First-principles data

We ran r2SCAN+rVV10 on the cesium holmium scandium telluride Cs<sub>3</sub>HoSc<sub>2</sub>Te<sub>6</sub> (No. 12) (remark: 4f levels left out) and found that its ΔE<sub>hull</sub> is 6 meV/atom, its ρ is 5.39 g cm⁻³ and its ΔH<sub>f</sub> (incl. SOC) is -1.524 eV atom⁻¹. When Sc<sub>4</sub>MgPdZn<sub>2</sub> intermetallic (No. 166) is calculated with r2SCAN meta-GGA, the unscreened free-electron (Drude) plasma energy is 3.81 eV, the lowest of the three principal unscreened plasma energies is 3.56 eV, the lowest plasmon energy ħω_pl is 12.70 eV, the LSPR quality factor −ε′/ε″ (λ = 633 nm) is 0.06, the solar absorptance of an opaque sample is 44 % and the visible light transmittance of a 10 nm film is 30 %. When Bi<sub>2</sub>ZnTiO<sub>6</sub> (bismuth zinc titanate) (No. 8) is calculated with r2SCAN+rVV10, the volume per atom is 13.5 Å³ per atom. We ran r2SCAN+rVV10 on the thallium copper zirconium chloride TlCu<sub>2</sub>ZrCl<sub>8</sub> (No. 2) and found that its electron effective mass is 8.80 m0. When CaZnOS (calcium zinc oxysulfide) (No. 29) is calculated with r2SCAN meta-GGA, the E<sub>form</sub> is -2.05 eV atom⁻¹. We ran r2SCAN meta-GGA on ordered Hf<sub>2</sub>In<sub>0.5</sub>Al<sub>0.5</sub> (No. 12) and found that its bulk modulus K is 112 GPa. When Rb<sub>2</sub>CdPb intermetallic (No. 63) is calculated with r2SCAN meta-GGA, the elastic stiffness C11 is 25.6 GPa, the elastic stiffness C12 is 5.7 GPa, the elastic stiffness C13 is 4.9 GPa, the elastic stiffness C22 is 23.3 GPa, the elastic stiffness C23 is 12.0 GPa and the elastic stiffness C33 is 19.3 GPa. We ran r2SCAN meta-GGA on Ni<sub>3</sub>Pt<sub>4</sub>Al intermetallic (No. 139) and found that its imaginary part of the interband dielectric function at 0.5 eV is 94, its imaginary part of the interband dielectric function at 0.75 eV is 60, its imaginary part of the interband dielectric function at 1 eV is 55, its imaginary part of the interband dielectric function at 1.25 eV is 39, its imaginary part of the interband dielectric function at 1.5 eV is 30 and its imaginary part of the interband dielectric function at 2 eV is 22. We ran r2SCAN meta-GGA on NaBeBO<sub>3</sub> (No. 2) and found that its unsigned quadrupole coupling constant (QCC) of Be is 0.311 MHz, its highest-frequency Be NQR line is 0.179 MHz, its V<sub>zz</sub> at the B nucleus is 2.82 ×10²¹ V/m², its EFG asymmetry parameter η at the B site is 0.21, its unsigned quadrupole coupling constant (QCC) of B is 2.77 MHz and its highest-frequency B NQR line is 1.40 MHz. We ran r2SCAN meta-GGA on Pd<sub>6</sub>Cu<sub>2</sub>Au intermetallic (No. 69) and found that its bandgap calculated with spin–orbit coupling (SOC) is 0.00 eV. We ran r2SCAN meta-GGA on Na3Y3(BO3)4 (P63mc) and found that its Y 4d orbital occupancy per atom is 1.2, its VBM-referenced center of mass of the occupied Y 4d partial DOS is -3.40 eV, its B 2p orbital occupancy per atom is 1.0, its VBM-referenced center of mass of the occupied B 2p partial DOS is -4.43 eV, its O 2p orbital occupancy per atom is 5.0 and its VBM-referenced center of mass of the occupied O 2p partial DOS is -2.78 eV. When the 121Sb Mössbauer spectrum of VSbS4 (C2/m) is calculated with r2SCAN+rVV10, the isomer shift (IS) at the Sb site relative to InSb is 0.52 mm/s, the Sb Mössbauer quadrupole coupling constant e²qQ is 1.48 mm/s, the V<sub>zz</sub> at the Sb nucleus is -3.37 ×10²¹ V/m² and the EFG asymmetry parameter η at the Sb site is 0.61.